DFT-HSE06 predicts that AgInZrF8 (Cc, No. 9) has a V/N of 14.1 Å³ per atom. r2SCAN+rVV10 predicts that HgZn15Ga2Al2S16Cl12 (P-4) has a V/N of 21.9 Å³ per atom. DFT-r2SCAN gives Th3Ni13B2 (P6/mmm) a V/N of 13.1 Å³ per atom. r2SCAN+rVV10 gives Ta4Se9 (R3m, No. 160) a V/N of 26.1 Å³ per atom. DFT-r2SCAN gives CrPSe3 (C2/m, No. 12) a V/N of 24.0 Å³ per atom. DFT-r2SCAN predicts that NaY7Ag2Si6As4 (R3m, No. 160) has a V/N of 22.1 Å³ per atom. r2SCAN+rVV10 predicts that Sr3P2H4 (C2/m, No. 12) has a V/N of 19.3 Å³ per atom. r2SCAN+rVV10 gives CsRbBa3IrTa3O13 (Cmcm) a V/N of 14.4 Å³ per atom.